[MACE-MPA-0 (machine-learned potential)] Pt-Cu-Al compound Pt2CuAl (P4/mmm, #123), uniaxial strain ∥ [001]: +3.6%, transverse dimensions constant: wavenumber of the lowest-lying optical phonon at the Brillouin zone centre (negative if imaginary) = 86.43 cm-1
[MACE-MPA-0+D3(BJ) (machine-learned potential)] hexagonal Li3P (P6_3/mmc, #194), ε_biax = -0.5% in the (11-20) plane: wavenumber of the lowest-lying optical phonon at the Brillouin zone centre (negative if imaginary) = 132.2 cm-1
[rVV10] GeBi3SbS7 (P3m1): wavenumber of the lowest-lying optical phonon at the Brillouin zone centre (negative if imaginary) = -36.51 cm-1
[PBEsol] Rh-Co-Al compound RhCoAl2 (P4/mmm, #123): wavenumber of the lowest-lying optical phonon at the Brillouin zone centre (negative if imaginary) = 173.8 cm-1
[SevenNet-0 (machine-learned potential)] In2GaAlS6 (R3): wavenumber of the lowest-lying optical phonon at the Brillouin zone centre (negative if imaginary) = 29.82 cm-1
[PET-OMat-S (machine-learned potential)] yttrium rhenium iridium silicide (YReIr2Si2) (Cmmm, #65): wavenumber of the lowest-lying optical phonon at the Brillouin zone centre (negative if imaginary) = 45.87 cm-1
[PET-OMat-S (machine-learned potential)] cadmium mercury beryllium selenide (CdHgBe2Se4) (P3m1, #156): wavenumber of the lowest-lying optical phonon at the Brillouin zone centre (negative if imaginary) = 28.01 cm-1
[PET-MAD-S 1.6 (machine-learned potential)] NbSiC2 (P3m1, #156): wavenumber of the lowest-lying optical phonon at the Brillouin zone centre (negative if imaginary) = 101.4 cm-1